Simulation summary

formula; space group; case; theory; result
InGaZnO4; R3m; -; DFT-r2SCAN; "a 3.319 Å; unit-cell edge length c 25.80 Å"
In3Pd12Sn; P4/mmm; -; DFT-r2SCAN; "a 4.004 Å; unit-cell edge length c 15.96 Å"
O8Pb2Ti3; P-1; Ga(Pb) center, substituted fraction x = 1/4; DFT-HSE06; "a 5.164 Å; b-axis length 5.937 Å; unit-cell edge length c 6.874 Å; mean dopant-site bond length (CN = 3) 1.843 Å; relative change in mean atomic volume -1.657 %"
Co2Fe3Ni2Pt7; P4/mmm; Al(Pt) center (next to 8 Co and 4 Pt), 14.3% Al substitution; DFT-PBEsol; "a 2.691 Å; unit-cell edge length c 24.87 Å; mean dopant-site bond length (CN = 12) 2.531 Å; relative change in mean atomic volume -1.788 %"
Cu2Te3Ti; -; nanosheet; DFT-r2SCAN; "a 3.874 Å; b-axis length 11.21 Å; separation of the outermost nuclei along the surface normal 3.703 Å"
CaY2Cu; P4/mmm; -; DFT-r2SCAN; "a 3.533 Å; unit-cell edge length c 9.353 Å"
AuCa6Sb2; -; (10-10) thin film, slab thickness of about 14 Å, surface indexed in the ordered cell; DFT-PBEsol; "a 4.538 Å; b-axis length 8.216 Å; ⟨dNN⟩ 3.105 Å; separation of the outermost nuclei along the surface normal 12.37 Å"
Ta3W; R-3m; -; DFT-r2SCAN; "a 9.215 Å; unit-cell edge length c 2.836 Å"
stannite CdCu2Se4Sn; -; substitutional vanadium on the Cu site, substituted fraction x = 1/8; DFT-r2SCAN; "a 5.898 Å; unit-cell edge length c 11.51 Å; mean dopant-site bond length (CN = 4) 2.499 Å; relative change in mean atomic volume 1.878 %"
AuNi3Sn6; R-3m; -; DFT-r2SCAN; "a 4.273 Å; unit-cell edge length c 37.60 Å; ρ_calc 9.091 g/cm3; ⟨dNN⟩ 2.650 Å; shortest interatomic distance 2.613 Å"
Y4As3Te; Pmmm; -; DFT-r2SCAN; "a 4.161 Å; b-axis length 5.919 Å; unit-cell edge length c 8.383 Å"
KRhTe2; R-3m; -; DFT-r2SCAN; "a 4.107 Å; unit-cell edge length c 23.13 Å"